Calculated properties

monoclinic Na₄MgSi₂Se₆ (C2), neutral selenium antisite on the sodium site (site 1 of 4), 26-atom cell
functional: DD-r2SCANH
remark: doubtful
computed widest band gap in the vicinity of the Fermi level: 1.516 eV
measured: undoped Na4MgSi2Se6 (monoclinic, C2): band gap 2.85 eV

tetragonal NiAl (I4₁/amd), nickel-site platinum, 1 in 18
functional: r²SCAN
near-Fermi-level density of states (DOS, window half-width ≈ 0.4 eV): 0.261 states/eV per atom